First-principles data

With B2GP-PLYP-D3(BJ)//ωB97X-D3(BJ), we obtain for the gas-phase dissociative ionization e⁻ + TaCl4(dmp) → TaCl4⁺ + dmp + 2 e⁻ (dmp: 3-dimethylaminopropyl) (remark: not checked against measurements) a thermochemical threshold energy at 0 K of 10.48 eV.

Calculations on the gas-phase dissociative electron attachment e⁻ + TiCp(NH2)3 → TiCp(NH2)2⁻ + NH2 with r²SCAN-D4//ωB97X-D3(BJ) (remark: not checked against measurements) yield a thermochemical threshold energy at 0 K of 3.24 eV.

Calculations on the gas-phase ion-pair formation e⁻ + CF3C≡CH → CF2CCH⁺ + F⁻ + e⁻ (parent molecule: 3,3,3-trifluoropropyne) with PBE0-D3(BJ)//ωB97X-D3(BJ) (remark: not checked against measurements) yield a thermochemical threshold energy at 0 K of 9.78 eV.

With r²SCAN-D4//ωB97X-D3(BJ), we obtain for the gas-phase dissociative electron attachment e⁻ + TeOBr2 → TeBr2 + O⁻ (remark: not checked against measurements) a thermochemical threshold energy at 0 K of 2.36 eV.

With CCSD(T)//ωB97X-D3(BJ), we obtain for the gas-phase dissociative ionization e⁻ + PHF2 → PHF + F⁺ + 2 e⁻ (remark: not checked against measurements) a thermochemical threshold energy at 0 K of 22.52 eV.

With ωB97M-V//ωB97X-D3(BJ), we obtain for the gas-phase dissociative electron attachment e⁻ + TaCl4(NMe2) → TaCl3(NMe2) + Cl⁻ (remark: not checked against measurements) a thermochemical threshold energy at 0 K of 0.13 eV.

With PBE0-D3(BJ)//ωB97X-D3(BJ), we obtain for the gas-phase dissociative ionization e⁻ + InMe2(OPh) → InMe2⁺ + OPh + 2 e⁻ (remark: not checked against measurements) a thermochemical threshold energy at 0 K of 8.56 eV.

Calculations on dissociative electron capture by gaseous GeH$_2$(AsH$_3$) to form the GeH$_2$⁻ anion and neutral AsH$_3$ with PBE0-D3(BJ)//ωB97X-D3(BJ) (remark: not checked against measurements) yield a thermochemical threshold energy at 0 K of -0.36 eV.

With r²SCAN-D4//ωB97X-D3(BJ), we obtain for the gas-phase dissociative ionization e⁻ + 1-C4F8 → CF2CFCF2CF2 + F⁺ + 2 e⁻ (parent molecule: octafluoro-1-butene) a thermochemical threshold energy at 0 K of 22.72 eV.

With CCSD(T)//ωB97X-D3(BJ), we obtain for the gas-phase ion-pair formation e⁻ + BrNO → NO⁺ + Br⁻ + e⁻ (remark: not checked against measurements) a thermochemical threshold energy at 0 K of 7.04 eV.

With r²SCAN-D4//ωB97X-D3(BJ), we obtain for dissociative ionization of gas-phase IrF$_2$(NH$_2$) by electron impact to give IrF(NH$_2$)⁺ + F + 2e⁻ (remark: not checked against measurements) a thermochemical threshold energy at 0 K of 12.98 eV.

With CCSD(T)//ωB97X-D3(BJ), we obtain for the gas-phase electron-impact dissociative ionization ZrF(OH)$_2$ + e⁻ → F⁺ + Zr(OH)$_2$ + 2e⁻ (remark: not checked against measurements; a ground state's spin is unsure) a thermochemical threshold energy at 0 K of 24.34 eV.

Calculations on dissociative electron capture by gaseous SiBr$_2$I to give SiBrI⁻ and atomic bromine with ωB97M-V//ωB97X-D3(BJ) (remark: not checked against measurements) yield a thermochemical threshold energy at 0 K of 0.52 eV.

With ωB97M-V//ωB97X-D3(BJ), we obtain for the gas-phase dissociative ionization e⁻ + BH(NHMe)2 → BH(NHMe)⁺ + NHMe + 2 e⁻ (remark: not checked against measurements) a thermochemical threshold energy at 0 K of 11.80 eV.

Calculations on the gas-phase dissociative ionization e⁻ + Hf(OtBu)2 → Hf(OtBu) + OtBu⁺ (rearranged) + 2 e⁻ with B2GP-PLYP-D3(BJ)//ωB97X-D3(BJ) (remark: not checked against measurements) yield a thermochemical threshold energy at 0 K of 11.31 eV.

With PBE0-D3(BJ)//ωB97X-D3(BJ), we obtain for the gas-phase ion-pair formation e⁻ + SiEtF3 → SiF3⁻ + C2H5⁺ + e⁻ (remark: not checked against measurements) a thermochemical threshold energy at 0 K of 9.88 eV.